DFT results

DFT-r2SCAN run on tetragonal ZrSiO₄ (I4₁/amd), complex of a zirconium vacancy and a fluorine substitutional on oxygen (VZr–FO), q = -1 (remark: such values missed their lab check; the frozen core may make Si's shifts 10 to 20% too large) finished: Si 2p initial-state CLS (binding-energy scale, perfect-crystal reference) of one atom at a distance of 2.7 Å from the defect centre = 0.34 eV, Si 2p initial-state CLS (binding-energy scale, perfect-crystal reference) of one atom at a distance of 2.9 Å from the defect centre = -0.77 eV